Computed values

DFT-HSE06 predicts that Cs2H2Te in C2/c has a calculated smallest direct gap of 3.677 eV.